Calculated properties

Formula	Symmetry	System	Method	Remark	Result
Sm2HfN3 (samarium hafnium nitride)	P-3m1	(10-12) slab	RPBE	on (10−12), N next to Hf and Sm, H to N	E_ads(dissociated NH3, adjacent fragments, RPBE) -0.59 eV
Ti3VC4	Pm-3m	-	r2SCAN meta-GGA	-	density 5.11 g/cm3; decomposition energy (negative if stable) 28 meV atom⁻¹; electronic density of states at the Fermi level N(E_F) 0.29 per eV per atom